Computed values

formula & space group & system & method & mean outward shift of the defect site's first shell of neighbours [Å] & largest shift of a host atom [Å] \\
\hline
La4IrPdTe2 & P2/m & neutral Ir vacancy, supercell of 32 atoms & DFT-r2SCAN & 0.178 & 0.202 \\